First-principles data

With DFT-r2SCAN, we obtain for Rh on Pb's site in Pb2ZrTiO6 [R3m] (on the 3a site with 9 O neighbours at a mean 2.77 Å) a Bader charge of the Rh atom (defect charge +4) of 1.48 e, a Bader charge of the Rh atom (defect charge +2) of 1.52 e, a Bader charge of the Rh atom (defect charge +1) of 1.27 e, a Bader charge of the Rh atom (defect charge 0) of 0.83 e and a Bader charge of the Rh atom (defect charge -1) of 0.53 e.